DFT results

interstitial H near the SiO2/Si(110) interface, 5.2 Å into the amorphous SiO2 from interface 2, bonded to 1 O at charge +1, bonded to 1 Si at charge -1 / HSE06 hybrid DFT (remark: one site in one model; a metastable level; a lower state of another sort isn't counted; this method missed its lab check) / energy of the 0/-1 charge transition level above the valence-band maximum of silicon: 0.63 eV / EC − Et (0/-1, Si): 0.50 eV / 0/-1 CTL referenced to the VBM of amorphous SiO2: 4.22 eV / conduction band minimum of amorphous SiO2 minus the (0/-1) charge transition level: 3.25 eV
an N vacancy with added 2 H near the interface of Si3N4 on Si(001), 0.1 Å into the Si from interface 1 / TASK (remark: one site in one model; one charge is only metastable; the same calculation in HSE06 missed its lab check) / energy of the 0/-1 charge transition level above the valence-band maximum of silicon: 1.10 eV
O vacancy near the interface of HfO2/SiO2 on the (001) surface of Si, 0.9 Å into the amorphous SiO2 from interface 4, the lower (001) face of Si against SiO2, at a site bonded to 2 Si / HISS (remark: one site in one model; a metastable level in HSE06; not converged with the cell's size; the same calculation in HSE06 missed its lab check) / energy of the +2/+1 charge transition level above the valence-band maximum of silicon: 0.37 eV
vacant N site near the junction of Si4O5N2 with the (001) surface of Si, 0.4 Å into the amorphous Si4O5N2 from interface 1, at a site bonded to 3 Si / TASK (remark: one site in one model; the defect moves or rebonds away from this site; the same calculation in HSE06 missed its lab check) / energy of the +1/0 charge transition level above the valence-band maximum of silicon: 0.60 eV